Computed values

Q: What does HSE12s+SOC give for a (110)-oriented surface of Ni2CuSb (Fm-3m) (8.3 Å slab) (remark: doubtful: it includes the strain energy of another functional's geometry)?
A: The specific surface energy is 1.21 J m-2.

Task: estimate the r²SCAN result for a (11-20)-oriented surface of ordered Mg0.5Hg0.5S (R-3m) (3.9 Å slab).
Answer: specific surface energy 0.19 J m-2

Q: What does GGA-PBEsol give for the (010) surface of Ag5Cu (Cm) (5.6 Å film)?
A: The specific surface energy is 1.23 J m-2.

Q: What does HSE give for a (100)-oriented surface of ordered BaSe0.8Te0.2 (Immm) (7.0 Å slab)?
A: The specific surface energy is 0.66 J m-2.

Q: What does r²SCAN give for a (100)-oriented surface of Fe8Co2Si (C2/m) (6.9 Å slab) (remark: doubtful: it includes the strain energy of another functional's geometry)?
A: The specific surface energy is 2.81 J m-2.

Task: estimate the BEEF-vdW result for the (110) surface of Ti3Mo2Pt (P4/mmm) (4.4 Å film) (remark: doubtful: it includes the strain energy of another functional's geometry).
Answer: specific surface energy 2.19 J m-2

Task: estimate the HISS result for a (001)-oriented surface of β-OsP4 (P-1) (18.7 Å slab) (remark: doubtful: it includes the strain energy of another functional's geometry).
Answer: specific surface energy 1.93 J m-2

Task: estimate the OFR2 result for a (010)-oriented surface of ordered Ta0.5Nb0.5W3 (Imm2) (11.2 Å slab) (remark: doubtful: it includes the strain energy of another functional's geometry).
Answer: specific surface energy 3.29 J m-2

Task: estimate the PET-OMAD-S (machine-learned potential) result for the (11-20) surface of CaLaPd4Ga2 (P-6m2) (6.5 Å film).
Answer: specific surface energy 1.02 J m-2

Q: What does GGA-PBEsol give for the (100) surface of BiPO4 (Cmcm) (10.5 Å film)?
A: The specific surface energy is 0.44 J m-2.

Task: estimate the LDA result for a (100)-oriented surface of Na2TlPS4 (I-42m) (7.0 Å slab) (remark: doubtful: it includes the strain energy of another functional's geometry).
Answer: specific surface energy 0.37 J m-2

Q: What does r²SCAN give for a (11-20)-oriented surface of SrZrPI (R3m) (8.1 Å slab)?
A: The specific surface energy is 0.62 J m-2.